{"formula": "indium tellurate (In2TeO6)", "sg": "P321, #150", "case": "(10-11) face", "xc": "r²SCAN", "remark": "may be polar", "surface energy [J m⁻²]": 1.3}
{"formula": "Ta(NS2)8(AsF6)7F6", "sg": "C2/m", "xc": "rev-vdW-DF2", "formation energy per atom [eV per atom]": -1.5}
{"formula": "Ge7F16", "sg": "Cc, #9", "xc": "r²SCAN+rVV10", "depth of the in-gap state of the self-trapped hole [eV]": 3.75, "EST (hole) [eV]": 1.689}
{"formula": "Pd5PbSb", "sg": "P4/mmm, #123", "case": "(102) face", "xc": "r²SCAN", "E_vac − EF [eV]": 4.4}
{"formula": "Mg9Si5", "sg": "P63/m, #176", "xc": "r²SCAN+rVV10", "ρ_calc [g/cm³]": 2.21, "decomposition energy (negative if stable) [meV atom⁻¹]": 63, "atomisation energy per atom [eV per atom]": 3.02}
{"formula": "Ga2AlN3", "sg": "Imm2, #44", "xc": "the study of doping limits (r²SCAN, against HSE06's band edges)", "n-type doping limit below the conduction band minimum [eV]": -0.99, "lowest Fermi level attainable by p-type doping, referenced to the VBM [eV]": 0.20}
{"formula": "ordered Mg0.75Cd0.25Se", "sg": "P-43m, #215", "case": "silver-for-magnesium substitution", "xc": "r²SCAN+rVV10, against HSE06's band edges", "acceptor level above the VBM [eV]": 1.33, "deepest defect level measured from the nearest band edge [eV]": 1.33}
{"formula": "Ti2MoPb", "sg": "P4/mmm, #123", "xc": "r²SCAN+rVV10", "ρ_calc [g/cm³]": 9.38, "decomposition energy (negative if stable) [meV atom⁻¹]": -15, "atomisation energy per atom [eV per atom]": 4.91, "DOS at EF [per eV per atom]": 0.60}
{"formula": "Tl2TeO2F4", "sg": "C2/m", "xc": "r²SCAN+rVV10", "ρ_calc [g/cm³]": 7.30, "decomposition energy (negative if stable) [meV atom⁻¹]": 29, "atomisation energy per atom [eV per atom]": 3.58}
{"formula": "MgHg7Zn24S32", "sg": "Cm, #8", "xc": "r²SCANh", "magnetization M [Bohr magnetons per atom]": 0.0}
{"formula": "Ag8In8Te7Se8Cl", "sg": "C2", "xc": "GGA-PBEsol", "magnetization M [Bohr magnetons per atom]": 0.0}
{"formula": "Dy2PdGe", "sg": "P21/m", "xc": "r²SCAN", "elastic shear modulus [GPa]": 43, "Young's modulus (Y) [GPa]": 112}
{"formula": "Y3Ni2Ge3", "sg": "Cmcm, #63", "xc": "r²SCAN", "magnetization M [Bohr magnetons per atom]": 0.0}
{"formula": "AgHg2GaTe4", "sg": "I-42m", "xc": "the study of doping limits (r²SCAN+rVV10, against HSE06's band edges)", "n-type doping limit below the conduction band minimum [eV]": -0.08, "lowest Fermi level attainable by p-type doping, referenced to the VBM [eV]": 0.17}
{"formula": "Sc4Te4Se", "sg": "C2/m, #12", "case": "(001) face", "xc": "r²SCAN+rVV10", "surface energy [J m⁻²]": 0.5}
{"formula": "ThPdSi", "sg": "P63mc, #186", "case": "(10-12) face", "xc": "GGA-PBEsol", "surface energy [J m⁻²]": 1.4}
{"formula": "Ti3S", "sg": "Cmcm, #63", "case": "(021) face", "xc": "r²SCAN", "E_vac − EF [eV]": 3.8}
{"formula": "Sr5Mo2N7", "sg": "P-1, #2", "xc": "derived from HSE06, and from the study of doping limits (r²SCAN, against HSE06's band edges)", "Fermi energy range ΔEF between the two doping limits [eV]": 2.51}
{"formula": "Ti2Pd9Sb", "sg": "P4/mmm, #123", "xc": "r²SCAN", "bulk modulus [GPa]": 182}
{"formula": "La2Mn3FeSi4", "sg": "P-4m2, #115", "xc": "r²SCAN", "elongation ratio of the Wulff shape": 1}
{"formula": "Ge4TeSe3", "sg": "P3m1", "xc": "r²SCAN+rVV10", "magnetization M [Bohr magnetons per atom]": 0.0}
{"formula": "Fe5Ni7", "sg": "C2/m, #12", "case": "(31-2) face", "xc": "r²SCAN", "E_vac − EF [eV]": 4.9}
{"formula": "Sr3(BO3)2", "sg": "R-3c", "case": "(10-14) surface", "xc": "r²SCAN+rVV10", "surface energy [J m⁻²]": 0.9}
{"formula": "Mn3Zn5", "sg": "Cmmm, #65", "xc": "r²SCAN+rVV10", "bulk modulus [GPa]": 96}